DFT results

compound & symmetry & case & theory & result \\
\hline
Sc$_3$C$_2$ (scandium carbide) & R-3m, rhombohedral & - & GGA-PBEsol & lowest optical phonon at the zone centre (negative if imaginary) 128.3 cm⁻¹ \\
PbMnBr$_2$I$_2$ & C2/m, monoclinic & - & rVV10 & lowest optical phonon at the zone centre (negative if imaginary) 37.05 cm⁻¹ \\
Sc$_3$Bi$_2$Se (scandium bismuth selenide) & Immm, orthorhombic & lattice fixed to that of Sc$_3$Sb$_2$Se & r²SCAN & lowest optical phonon at the zone centre (negative if imaginary) 51.52 cm⁻¹ \\
NbRuIrCo intermetallic & Pmmm, orthorhombic & at 4.5 GPa & r²SCAN & lowest optical phonon at the zone centre (negative if imaginary) 148.0 cm⁻¹ \\
LaOsSi$_3$ (lanthanum osmium silicide) & I4mm, tetragonal & - & PET-MAD-S 1.6 (machine-learned potential) & lowest optical phonon at the zone centre (negative if imaginary) 102.7 cm⁻¹ \\
MgHfAg4 & Cmmm & - & r²SCAN & lowest optical phonon at the zone centre (negative if imaginary) 31.64 cm⁻¹ \\
Mg6Rh2Pd & P-3m1 & - & MACE-MPA-0 (machine-learned potential) & lowest optical phonon at the zone centre (negative if imaginary) 72.51 cm⁻¹ \\
CoSn & P21/m & - & r²SCAN & lowest optical phonon at the zone centre (negative if imaginary) 115.4 cm⁻¹ \\
InGaAl2P2Sb2 & P2 & +2.4% biaxial strain in the (001) plane, other dimensions held & HSE & lowest optical phonon at the zone centre (negative if imaginary) 66.12 cm⁻¹ \\
antiperovskite Ba$_3$SnO & - & - & optB88-vdW & lowest optical phonon at the zone centre (negative if imaginary) 47.31 cm⁻¹ \\
Ti$_3$Sn$_2$S$_5$Se$_5$ & P3m1, trigonal & at 8 GPa & r2SCAN+D3(BJ) & lowest optical phonon at the zone centre (negative if imaginary) 26.99 cm⁻¹ \\
CaAuAgGe$_2$ (calcium gold silver germanide) & I-4m2, tetragonal & - & HSE & lowest optical phonon at the zone centre (negative if imaginary) 49.58 cm⁻¹ \\
PtAu$_5$ intermetallic & Cmmm, orthorhombic & - & r²SCAN & lowest optical phonon at the zone centre (negative if imaginary) 70.45 cm⁻¹ \\
TiNbGaAl intermetallic & Pmmm, orthorhombic & - & MACE-MPA-0 (machine-learned potential) & lowest optical phonon at the zone centre (negative if imaginary) 128.9 cm⁻¹ \\
SrBi$_2$ZrO$_6$ (strontium bismuth zirconium oxide) & R3, rhombohedral & at 8 GPa & GGA-PBEsol & lowest optical phonon at the zone centre (negative if imaginary) 102.5 cm⁻¹; mean electronic relative permittivity 5.975; long-wavelength refractive index (mean over directions) 2.444; birefringence (extraordinary less ordinary index) -0.111 \\
MgCdHgCuO$_4$ & Cm, monoclinic & - & PET-OMat-S (machine-learned potential) & lowest optical phonon at the zone centre (negative if imaginary) 49.29 cm⁻¹ \\